Calculations on CsCu2S2 in I4/mmm (wavelength: 1400, thickness: 10) with r²SCAN, for the best-conducting or the mean polarisation yield an energy of the lowest plasmon for the best-conducting or the mean polarisation of 1.26 eV.
With r²SCAN, for the best-conducting or the mean polarisation, we obtain for LiHgZn in Pnma an energy of the lowest plasmon for the best-conducting or the mean polarisation of 9.49 eV.
Calculations on KCuTe2 in P4/nmm with r²SCAN+rVV10, for the best-conducting or the mean polarisation yield an energy of the lowest plasmon for the best-conducting or the mean polarisation of 2.74 eV.
With r²SCAN, for the best-conducting or the mean polarisation, we obtain for AuGa in Pnma an energy of the lowest plasmon for the best-conducting or the mean polarisation of 12.31 eV.
Calculations on Sr3In2 in I4/mmm with r²SCAN, for the best-conducting or the mean polarisation yield an energy of the lowest plasmon for the best-conducting or the mean polarisation of 9.58 eV.
With r²SCAN, for the best-conducting or the mean polarisation, we obtain for Mg5InGa in C2/m (remark: above a zero of ε1 at 0.94 eV that is too damped to count) an energy of the lowest plasmon for the best-conducting or the mean polarisation of 11.96 eV.
With PBEsol, for the best-conducting or the mean polarisation, we obtain for CaPd2Zn3 in P6/mmm (wavelength: 532, thickness: 10) an energy of the lowest plasmon for the best-conducting or the mean polarisation of 6.64 eV.
Calculations on Sr5Ag6Te2 in R-3m (wavelength: 633, thickness: 10) with r²SCAN+rVV10, for the best-conducting or the mean polarisation yield an energy of the lowest plasmon for the best-conducting or the mean polarisation of 9.58 eV.
Calculations on LiHg3 in P63/mmc with r²SCAN, for the best-conducting or the mean polarisation yield an energy of the lowest plasmon for the best-conducting or the mean polarisation of 8.13 eV.
With r²SCAN+rVV10, for the best-conducting or the mean polarisation, we obtain for Ca2Ag2I in R-3m an energy of the lowest plasmon for the best-conducting or the mean polarisation of 9.44 eV.
With PBEsol, for the best-conducting or the mean polarisation, we obtain for Pd5HgIn4 in R-3m (wavelength: 800, thickness: 10) an energy of the lowest plasmon for the best-conducting or the mean polarisation of 11.02 eV.
Calculations on Ca2PdSiC6 in P-6m2 with r²SCAN, for the best-conducting or the mean polarisation yield an energy of the lowest plasmon for the best-conducting or the mean polarisation of 19.29 eV.
Calculations on ZrNiAl in P-62m (wavelength: 633, thickness: 10) with r²SCAN, for the best-conducting or the mean polarisation yield an energy of the lowest plasmon for the best-conducting or the mean polarisation of 16.93 eV.
With r²SCAN+rVV10, for the best-conducting or the mean polarisation, we obtain for KYNi2Te4 in P4mm an energy of the lowest plasmon for the best-conducting or the mean polarisation of 15.82 eV.
With PBEsol, for the best-conducting or the mean polarisation, we obtain for CaIn2Te in P4/mmm (wavelength: 633, thickness: 10) an energy of the lowest plasmon for the best-conducting or the mean polarisation of 12.29 eV.
With PBEsol, for the best-conducting or the mean polarisation, we obtain for CaAu in Pm-3m (wavelength: 633, thickness: 10) (remark: above a zero of ε1 at 2.15 eV that is too damped to count) an energy of the lowest plasmon for the best-conducting or the mean polarisation of 6.45 eV.
Calculations on Mg2Pd4GeSi in P4/mmm with r²SCAN, for the best-conducting or the mean polarisation yield an energy of the lowest plasmon for the best-conducting or the mean polarisation of 17.11 eV.
Calculations on KZr3C2O2 in R-3m (wavelength: 633, thickness: 10) with PBEsol, for the best-conducting or the mean polarisation yield an energy of the lowest plasmon for the best-conducting or the mean polarisation of 1.26 eV and a photon energy at which transitions between bands give an ε2 of 1 for the best-conducting or the mean polarisation of 1.32 eV.
Calculations on Li2PtCd2 in R-3m (wavelength: 633, thickness: 10) with r²SCAN, for the best-conducting or the mean polarisation yield an energy of the lowest plasmon for the best-conducting or the mean polarisation of 6.59 eV.
With r²SCAN, for the best-conducting or the mean polarisation, we obtain for Pd2CuAl3 in P-3m1 an energy of the lowest plasmon for the best-conducting or the mean polarisation of 17.91 eV.
With r²SCAN+rVV10, for the best-conducting or the mean polarisation, we obtain for Ag2Te3S in P-3m1 an energy of the lowest plasmon for the best-conducting or the mean polarisation of 16.99 eV.
Calculations on HfZrSiCl2 in P3m1 with r²SCAN+rVV10, for the best-conducting or the mean polarisation yield an energy of the lowest plasmon for the best-conducting or the mean polarisation of 5.23 eV.
With r²SCAN, for the best-conducting or the mean polarisation, we obtain for Ca2InN in Cmcm an energy of the lowest plasmon for the best-conducting or the mean polarisation of 11.10 eV.
Calculations on ZnC2 in P-3m1 (wavelength: 633, thickness: 10) with r²SCAN, for the best-conducting or the mean polarisation yield an energy of the lowest plasmon for the best-conducting or the mean polarisation of 8.24 eV.